{"compound": "InMnF3", "space_group": "No. 40", "system": "(100)-oriented surface, 8.1 Å thin film", "method": "BEEF-vdW", "remark": "not the ground state", "ionisation energy [eV]": 5.39}
{"compound": "Fe2Co3PtNi2", "space_group": "No. 65", "method": "DFT (r2SCAN)", "density of electronic states g(E) within roughly 0.4 eV on either side of the Fermi level [states/eV per atom]": 0.635, "spin polarisation of the electronic states near the Fermi level [%]": -56.48, "G_Hill [GPa]": 84.88, "E_VRH [GPa]": 223.7, "largest on-site spin moment [Bohr magnetons]": 3.120, "ν_VRH": 0.318}